Calculated properties

a-InGaZnO₄ (cooling rate 3 K/ps), Zn atom (bonded to 4 O; 3.77 Å from the defect) at interstitial H (charge -1; as a hydroxyl; nearest metals Ga at 2.4 Å, Zn at 2.5 Å, Zn at 2.9 Å, Zn at 2.9 Å and Ga at 3.1 Å) by HSE06 on r2SCAN geometries (remark: such values missed their lab check; a learned potential made the glass; metals trap two of the electrons, and in HSE06 such forms are almost never as stable as charge +1) → C_Q(⁶⁷Zn) -24.7 MHz
amorphous HfO₂ with 6.7×10¹⁴ OH/cm², reaction HfCl4 → HfCl3* + Cl* at a full inhibitor layer of butylphosphonic acid (bound by BuPO3H2 + OH* → PC4H10O3* + H2O; 3.3 per nm²), 1.19 nm² surface unit cell, gas-phase pressure of 10 Pa by transition-state theory on optB88-vdW//r2SCAN+rVV10 (remark: not checked against measurements; a lower path may exist; from a constrained structure, not a true saddle; one patch of a glass that a learned potential made; the top may be a constrained point on the way into the layer; with estimated vibrations) → base-10 logarithm of the unimolecular rate constant from the adsorbed state in s⁻¹ at 250 °C 4.2
Si (elemental silicon), Feᵢ center, neutral defect with 2 unpaired electrons by PBEsol (partly with r2SCAN force constants) + T-matrix and Boltzmann transport (remark: the same calculation in r2SCAN missed its lab check; leaves out scattering by the defect's spin or reorientation; from a small supercell, whose images affect the defect strongly) → κ_lat(300 K) at a defect concentration of 1×10¹⁷ cm⁻³ 131 W/(m K), κph (T = 300 K, n_def = 1 × 10¹⁸ cm⁻³) 129 W/(m K), κ_lat(300 K) at a defect concentration of 1×10¹⁹ cm⁻³ 117 W/(m K), κ_latt(300 K) at a defect concentration of 1×10²⁰ cm⁻³ 77.7 W/(m K), lattice part of the thermal conductivity at 300 K with 1 × 10²¹ defects per cm³ 34.1 W/(m K)
alpha-quartz silicon(IV) oxide, nearest-neighbor Oᵢ–C_Si pair, charge +1, spin 1/2, about C1 symmetry, nucleus: O with 1 O at 1.33 Å, part of the defect and with the most spin by HSE06 → ¹⁷O HFC principal value Aii (lowest in magnitude) 77.1 MHz, oxygen-17 hyperfine interaction tensor eigenvalue with the middle absolute value 78.4 MHz, oxygen-17 hyperfine interaction tensor eigenvalue farthest from zero -290 MHz, core spin-polarisation contribution to A_iso(¹⁷O) 102 MHz
amorphous In-Ga-Zn-O (In:Ga:Zn = 3:1:2), Zn atom (bonded to 4 O; 3.45 Å from the defect) at an O vacancy (charge +2; the missing O was bonded to 2 In and 2 Zn; nearest metals Zn at 2.1 Å, In at 2.4 Å, In at 2.5 Å, Zn at 2.5 Å and In at 3.2 Å) by HSE06 on r2SCAN geometries (remark: such values missed their lab check; a learned potential made the glass) → C_Q(⁶⁷Zn) 23.0 MHz
interstitial C impurity at the asymmetric Σ75 grain boundary (3 -4 0)/(2 -11 10) of bcc Mo, misorientation angle 52.2°, number 118 of 140 candidate sites, most stable first, ranked by a machine-learned force field, solute areal density 0.67 nm⁻² by r²SCAN → closest C-Mo approach 1.94 Å, Bader charge on the carbon solute -1.54 e, atomic volume of the C solute (Voronoi) 9.4 Å3
clean Ru(0001), reaction HfCl4 → HfCl3* + Cl* at a full inhibitor layer of ethanol (bound by EtOH → C2H5O* + ½ H2; 5.7 per nm²), less one molecule per cell,, lateral cell area: 1.57 nm² by rev-vdW-DF2//r2SCAN+rVV10 (remark: not checked against measurements; the inhibitors move aside, over an unknown barrier) → adsorbed-product state energy with respect to the isolated reactants -2.62 eV
the gas-phase ligand exchange HfF4 + SiH3N(CH3)2 → Hf(N(CH3)2)F3 + SiH3F by collision-limit rate theory on ωB97M-V//ωB97X-D3(BJ) (remark: not checked against measurements; no saddle was found, and the real rate may be far lower; a second search found a slower path, over a saddle) → decadic logarithm of an upper limit on the reaction rate constant in cm³ per molecule per second at 100 °C in the high-pressure limit -12.8, decadic logarithm of an upper limit on the reaction rate constant in cm³ per molecule per second at 200 °C in the high-pressure limit -12.0, decadic logarithm of an upper limit on the reaction rate constant in cm³ per molecule per second at 300 °C in the high-pressure limit -11.6, decadic logarithm of an upper limit on the reaction rate constant in cm³ per molecule per second at 400 °C in the high-pressure limit -11.2